1. UPtSn (space group F-43m): r2SCAN net magnetization 0.00 Bohr magnetons per atom
2. NbTeCl (space group Pnma): HSEsol net magnetization 0.00 Bohr magnetons per atom
3. ThMnCuGe₂ (space group P4₂/mmc), transition: Curie: PBE linear response, Monte Carlo Curie temperature from linear-response exchange parameters 551 K
4. Tl₂Pt₃S₄ (space group C2/m): r2SCAN+rVV10 shear modulus 11.1 GPa, elastic modulus (E) 30.6 GPa
5. CsC₂N₃ (space group Ima2): r2SCAN net magnetization 0.00 Bohr magnetons per atom
6. Pb3TiO6 (space group R3): HSE06 computed min. direct gap 2.91 eV, density 6.65 g/cc, energy relative to the most stable decomposition products 57 meV/atom
7. Sc₂CI₂ (space group Ibam): r2SCAN+rVV10 density 4.21 g/cc, energy relative to the most stable decomposition products 167 meV/atom, energy of cohesion 4.77 eV per atom
8. RbAlSiS₄ (space group I-4): r2SCAN computed min. direct gap 4.23 eV
9. RbBeSb (space group P6₃/mmc): HSE06 net magnetization 0.00 Bohr magnetons per atom
10. RbLuTiO₄ (space group P2₁/m): PBE formation energy per atom -2.89 eV per atom
11. K₃Mn₂P₂F (space group I4/mmm), transition: Néel: r2SCAN fit to orders θCW (fit to energies of magnetic configurations) -2490 K
12. Nb₅VSn₂ (space group P-4m2): PBE mean atomic volume 18.3 A^3/atom